We ran hybrid DFT (HSE06) on Ti at the Al position (TiAl) in w-aluminum nitride (charge 0, spin 1/2, about Cs symmetry, nucleus: Al with 4 N at 1.88 to 1.90 Å, 3.16 Å from the atom with the most spin, mean of 2 alike) (remark: the isotropic part lacks core polarization) and found that its principal ²⁷Al hyperfine value (smallest in size) is 7.18 MHz, its principal ²⁷Al hyperfine value (middle in size) is 8.19 MHz and its principal ²⁷Al hyperfine value (largest in size) is 10.4 MHz.